DFT results

Crystal; Space group; Case; Functional; Remark; Result
rhombohedral Ba3 La4 O9; R3, no. 146; S on the O site (SO) (site 3 of 3), 1 in every 18 substituted; HSE06 hybrid DFT; -; substitutional energy 1.54 eV
monoclinic ordered WS0.25Te1.75; Cm, no. 8; neutral Te-on-W antisite defect (TeW) (site 3 of 4), 24-atom supercell, referenced to the pure elements; PET-OMAD-S (machine-learned potential); doubtful: it includes the strain energy of another functional's geometry; defect formation energy 2.80 eV